| crystal | space group | functional | unit cell dimension a [Å] | c [Å] | measured |
|---|---|---|---|---|---|
| rhombohedral SbI3 | R-3 | optB88-vdW | 7.479 | 20.706 | a = 7.48 Å (BiI3 type) |